Computed values

Cl2 H4 Mn1 O2 (space group #12); DFT (r2SCAN) (remark: not the ground state); formation energy: -1.26 eV/atom; vs experiment: formation enthalpy = -261 kcal/mol (298 K)
Co1 Mo1 Ni1 Si3 (space group #160); DFT (PBE) (remark: doubtful: it includes the strain energy of another functional's geometry); formation energy: -0.22 eV/atom
Cd1 S1 Se2 Te1 Zn3 (space group #35); PBE+D3(BJ); formation energy: -0.61 eV/atom
Hf2 Se3 Te1 (space group #8), 2D sheet, layer number N = 1; vdW-DF-C09 (remark: doubtful: it includes the strain energy of another functional's geometry); formation energy: -1.14 eV/atom
GeBiSbTe4 (space group R3m); PET-OMat-S (machine-learned potential) (remark: doubtful: it includes the strain energy of another functional's geometry); formation energy: -0.14 eV/atom
Co1 Cu1 Ni2 (space group #99); DFT (PBE); formation energy: 0.05 eV/atom
C3 Hf1 Ta2 (space group #164); DFT (LDA) (remark: doubtful: it includes the strain energy of another functional's geometry); formation energy: -0.83 eV/atom
InGaAlP3 (space group P3m1); PBE+D3 (remark: doubtful: it includes the strain energy of another functional's geometry); formation energy: -0.42 eV/atom